DFT results

tetragonal CuInSiSe4 (space group I-4, #82)
functional: r2SCAN+D4
calculated widest gap near the Fermi level: 1.468 eV
calculated gap between filled and empty levels: 1.468 eV

monoclinic V2OH2F2 (space group C2/c, #15)
functional: PET-OMat-S (machine-learned potential)
shear modulus (Hill average): 32.09 GPa
Young's modulus (Hill average): 81.39 GPa
highest zone-centre vibration of the computed cell: 1633 cm⁻¹
Poisson's ratio (Hill average): 0.268
longitudinal speed of sound in a polycrystal: 5.635 km/s
transverse speed of sound in a polycrystal: 3.172 km/s

zinc-blende InSb (space group F-43m), Mo substituting for In, 1 in 16
functional: r2SCAN0
remark: doubtful: the k-mesh, or the interpolation on it, may be too coarse
calculated widest gap near the Fermi level: 0.707 eV
calculated gap between filled and empty levels: 0.707 eV
net spin moment of the cell: 3 μB
largest spin moment on one atom: 2.014 μB
experiment: undoped InSb (ZnS type, F-43m): band gap 0.17 eV (298 K)

orthorhombic Pb2CdS3 (space group Imm2, #44), P incorporated on the S sublattice (P_S) (4-fold site), substituted fraction x = 1/15
functional: DFT-PBEsol
substitution energy: 1.92 eV

hexagonal CuCNS (space group P6_3mc, #186), Se incorporated on the N sublattice (Se_N), substituted fraction x = 1/8
functional: M05-2X
net spin moment of the cell: 1 μB
largest spin moment on one atom: 0.359 μB

anti-bixbyite trimagnesium dinitride, W incorporated on the Mg sublattice (W_Mg), substituted fraction x = 1/24
functional: BLYP
net spin moment of the cell: 1.99 μB
largest spin moment on one atom: 1.142 μB

monoclinic CoAu5In4 (space group Cm, #8)
functional: PET-OMat-S (machine-learned potential)
remark: without LO-TO splitting
highest zone-center phonon: 179 cm-1

hexagonal Zr4RuAlC2 (space group P-6m2, #187)
functional: AM05
density of states within about 0.4 eV of the Fermi level: 0.567 states/eV per atom

C49 hafnium disilicide (space group Cmcm, #63), Ga incorporated on the Si sublattice (Ga_Si) (next to 6 Hf and 2 Si), 2.78% Ga doping
functional: DFT-HSE06
density of states within about 0.4 eV of the Fermi level: 0.183 states/eV per atom

orthorhombic BaPtPdAl2 (space group Cmme, #67)
functional: MACE-MPA-0 (machine-learned potential)
bulk modulus: 71 GPa

tetragonal CoNi4Cu (101) surface (space group P4/mmm, #123), 4.8 Å thick layer
functional: PBEsol+DMFT
largest lasting moment of a d shell in the paramagnet: 1.302 μB
largest instantaneous moment of a d shell: 1.769 μB
mass enhancement of the quasiparticles: 3.797

orthorhombic ordered In0.4Al0.6P0.6As0.4 (100) surface (space group Imm2, #44), 8.1 Å thick layer
functional: DFT-HSE06
mean distance to the nearest neighbour: 2.403 Å
distance between the film's outermost nuclei: 7.135 Å
shortest distance between two atoms: 2.328 Å

Ti2Ta2Ge3Si5 (space group C2)
functional: DFT-r2SCAN
lattice constant a: 8.687 Å
lattice constant b: 8.432 Å
lattice constant c: 4.858 Å

monoclinic ordered CsPbI0.5Br2.5 (space group Cm, #8)
functional: DFT-r2SCAN
formation energy: -1.56 eV/atom

tetragonal La3Cu4P4O2 (101) surface (space group I4/mmm, #139), 7.9 Å thick layer
functional: DFT-r2SCAN
work function: 4.21 eV

tetragonal Au5Zn4Al (space group P4/mmm, #123)
functional: WC
remark: doubtful: it includes the strain energy of another functional's geometry
formation energy: -0.29 eV/atom

triclinic LaTl5S4 (space group P-1, #2), neutral Li at an interstitial site (Li_i), periodic cell with 30 atoms
functional: DFT-r2SCAN
largest shift of a host atom: 0.816 Å

monoclinic ordered Mg0.5Zn0.5Ga2O4 (space group C2/m, #12), Cd incorporated on the Ga sublattice (Cd_Ga) (4-fold site), substituted fraction x = 1/8
functional: DFT-r2SCAN
substitution energy: 3.90 eV

monoclinic TiSn2TaS8 (space group P2/m, #10), 2D slab, number of layers: 3
functional: DFT (LDA)
work function: 6.06 eV

tetragonal CaLaRh2 (space group P4/mmm, #123), neutral missing Ca atom (v_Ca), pure-element reservoirs, 32-atom supercell
functional: DFT-PBEsol
formation energy: 2.67 eV

B1 gallium mononitride (110) surface, 7.5 Å thick layer
functional: DFT-HSE06
calculated band gap: 0.25 eV
experiment: bulk GaN (P63mc): band gap 3.4 eV (bulk)

trigonal TiTa6Nb2 (11-20) surface (space group P-3m1, #164), 6.9 Å thick layer
functional: DFT-r2SCAN
surface energy: 2.43 J/m2

trigonal RbGaSbH (11-20) surface (space group P3m1, #156), 4.4 Å thick layer
functional: N12
electron affinity: 2.16 eV

CrNi2 (space group I4/mmm), (001) surface, 10.7 Å film
functional: DFT-HSE06
remark: doubtful: it includes the strain energy of another functional's geometry
surface energy: 2.18 J/m2

La2GaSb4 (space group P-4m2)
functional: DFT-PBEsol
density of states within about 0.4 eV of the Fermi level: 0.322 states/eV per atom

orthorhombic La5AuSn2 (space group Pbam, #55), Sb incorporated on the Sn sublattice (Sb_Sn), substituted fraction x = 1/8
functional: DFT-PBEsol
substitution energy: -0.77 eV

ScCo (space group Pm-3m), (110) surface, 6.5 Å film
functional: DFT (LDA)
remark: doubtful: it includes the strain energy of another functional's geometry
surface energy: 2.07 J/m2

orthorhombic MnRh6Al5 (010) surface (space group Cmmm, #65), 12.6 Å thick layer
functional: HSE12s
work function: 4.76 eV

trigonal TiSn3S8 (space group P3m1, #156), I incorporated on the S sublattice (I_S) (site 7 of 8), substituted fraction x = 1/24
functional: r2SCAN+rVV10
calculated gap between filled and empty levels: 0.000 eV

Zr2TaWC4 (space group P2/m), neutral Ta-on-W antisite, 32-atom cell
functional: vdW-DF-C09
density of states within about 0.4 eV of the Fermi level: 0.294 states/eV per atom

tetragonal Rb2CoF4 (space group I4/mmm, #139)
functional: BLYP
magnetic moment: 0.43 μB/atom

Ba3Pd2Ge4 (space group C2/m), (110) surface, 11.9 Å film
functional: HSE12s
work function: 3.08 eV